According to DFT (r2SCAN), trigonal Rb3NaRu2O8 (P-3m1, no. 164) has a computed VBM–CBM gap of 1.3 eV. At the anisotropic Eliashberg theory in PBEsol level, δ′-NbN shows a superconducting critical temperature Tc (anisotropic Migdal–Eliashberg) of 0.0 K. As measured, NbN (phase not stated) has a superconducting temperature of 15.6 K. According to the learned potential PET-MAD, at its own relaxed structure and not DFT's, tetragonal Li3ZrBi2 (I-42d, no. 122) has a MLIP equilibrium volume V0 of 21.83 Å³ per atom, a MLIP formation energy of the MLIP-relaxed structure of -0.336 eV per atom and an energy above hull after MLIP-only relaxation of 246 meV atom⁻¹. According to DFT (PBE), orthorhombic MnRuOs (Amm2, no. 38) has a ΔEf of 0.0 eV per atom. According to DFT (r2SCAN), tetragonal Cu2FeTiS4 (P-4m2, no. 115) has an atomic volume of 19 Å³ per atom. According to hybrid DFT (HSE06), rhombohedral Tl2Pb2Se3 (R-3m, no. 166) has a computed minimum direct energy gap of 0.63 eV. At the DFT (r2SCAN) level, Co4Be3As (Im-3m) shows a K of 226 GPa, a shear modulus μ of 143 GPa and a modulus of elasticity of 354 GPa. At the DFT (r2SCAN) level, K2NbS3 (C2/m) shows a magnetic moment of 0.0 Bohr magnetons per atom.